| Crystal | Symmetry | Case | Functional | Remark | Result | measured |
|---|---|---|---|---|---|---|
| Ge7Si | Pm | neutral Ge vacancy (site 12 of 14), 64-atom cell | DFT-HSE06 | - | calculated gap between filled and empty levels 0.000 eV | - |
| (100) CdMgO4Zn2 surface | I-4m2 | 4.4 Å film | HSEsol | - | electron affinity 3.40 eV | - |
| (010) AlGa3Pt2Sc2 surface | Cm | 8.4 Å film | DFT-PBEsol | - | work function 4.45 eV | - |
| Al3Ga2NiSc3 | P31m | Cd_Ga, 1 in 6 | mBEEF | - | density of states within about 0.4 eV of the Fermi level 0.343 states/eV per atom | - |
| CaIn2Pd4Sr | P-6m2 | - | DFT-r2SCAN | - | lattice constant a 4.603 Å; lattice constant c 9.612 Å | - |
| As3B5InP3 | Cm | In_As⁰ (next to 2 B), 36-atom cell, from the pure elements | DFT (LDA) | doubtful: it includes the strain energy of another functional's geometry | defect formation energy 0.73 eV | - |
| Ag2GeHgTe4 | I-4 | Co_Ag (site 1 of 2), 1 in 8 | PBEsol+SOC | - | largest spin moment on one atom 1.704 μB; largest orbital moment on one atom, in size 0.309 μB | - |
| I12NiSc7 | R-3 | V_Sc⁰ (10-fold site), 40-atom cell | DFT-r2SCAN | - | largest shift of a host atom 0.195 Å | - |
| (110) Cl3CsPd surface | Ibam | 8.3 Å film | DFT (LDA) | - | calculated band gap 1.08 eV | - |
| FePt3 | P4/mmm | Pd_Pt (site 1 of 2), 1 in 24 | DFT-r2SCAN | - | substitution energy 0.17 eV | - |
| (010) Cu7Ga2Zn2 surface | Imm2 | 16.2 Å film | DFT-HSE06 | - | work function 4.27 eV | - |
| As2PSbSi2Zn2 | C2 | - | DFT-HSE06 | - | mean electron mass 0.22 m_e | - |
| AgAuLa6 | C2/m | Pt_Ag, 1 in 4 | DFT-HSE06 | - | substitution energy -1.95 eV | - |
| (110) NiSbSn surface | Pmn2_1 | 8.7 Å film | r²SCAN+rVV10 | - | density of states within about 0.2 eV of the Fermi level 0.427 states/eV per atom | - |
| GaPt12Y3 | P4/mmm | V_Pt⁰ (site 3 of 5), 32-atom cell, from the pure elements | DFT-r2SCAN | - | defect formation energy 1.77 eV | - |
| AgLa2Sr | P4mm | Na_Sr, 1 in 8 | r²SCAN+SOC | - | density of states within about 0.4 eV of the Fermi level 1.142 states/eV per atom | - |
| GeSSe3Zr | Cmc2_1 | Sc_Zr, 1 in 6 | r²SCAN+D3(BJ) | - | substitution energy 0.48 eV | - |
| (001) Al2OZr3 surface | P4_132 | 3.7 Å film | r²SCAN+rVV10 | - | surface energy 2.18 J/m2 | - |
| Ta4AlC3 | P63/mmc | - | DFT-r2SCAN | - | lattice constant a 3.125 Å; lattice constant c 24.15 Å | a = 3.09, c = 23.71 Å (β, 413 MAX phase) |
| spinel CdAl2O4 | Fd-3m | - | HSE06+BSE | - | refractive index at 589 nm with excitons 1.895 | - |
| chalcopyrite BCuSe2 | - | - | OFR2 | - | calculated widest gap near the Fermi level 1.566 eV; calculated gap between filled and empty levels 1.566 eV | - |
| Sr2In3GaS8 | P222 | - | PET-MAD-S 1.6 (machine-learned potential) | - | transverse speed of sound in a polycrystal 2.274 km/s; elastic Debye temperature 255.2 K | - |
| Rb2GeF6 | P-3m1 | - | SevenNet-0 (machine-learned potential) | - | elastic constant C44 5.71 GPa; Poisson's ratio (Hill average) 0.313; longitudinal speed of sound in a polycrystal 2.875 km/s; transverse speed of sound in a polycrystal 1.500 km/s; elastic Debye temperature 194.2 K | - |
| platinum diselenide | R-3m | freestanding sheet, 3 layers | HSEsol | - | calculated smallest direct gap 1.618 eV | - |
| Al8CaNi4 | C2/m | H_i⁰, 26-atom cell | DFT-HSE06 | - | density of states within about 0.4 eV of the Fermi level 0.231 states/eV per atom | - |
| Hf2Ni3Pt3 | P6_3/mmc | Y_Hf (site 2 of 2), 1 in 12 | r²SCAN+rVV10 | - | substitution energy 0.56 eV | - |
| In9Rh2 | P2_1/c | - | DFT-r2SCAN | - | shortest distance between two atoms 2.660 Å | - |
| Cd2Cu4Se4SnTe4Ti | Amm2 | - | PET-OMat-S (machine-learned potential) | - | volume 27.3 Å³/atom | - |
| Pb4CdSe2Te3 | Cm | S substituting for Se (next to 3 Cd and 3 Pb), 1 in 6 | DFT-HSE06 | doubtful: it includes the strain energy of another functional's geometry | substitution energy 0.24 eV | - |
| MgN3Zr2 | Pnma | - | DFT-HSE06 | - | density of states within about 0.4 eV of the Fermi level 0.143 states/eV per atom | - |
| As3Ga7Sb4 | Cm | Sb_Ga⁰ (site 4 of 7), 42-atom cell | optPBE-vdW | doubtful | net spin moment of the cell 0.235 μB; largest spin moment on one atom 0.033 μB | - |
| MoTa5 | P-3m1 | - | DFT-HSE06 | doubtful: it includes the strain energy of another functional's geometry | energy of formation -0.06 eV/atom | - |